* Rb₂₀Ge₅O₄ (I222): DFT (r2SCAN) atomic volume 61 Å3/atom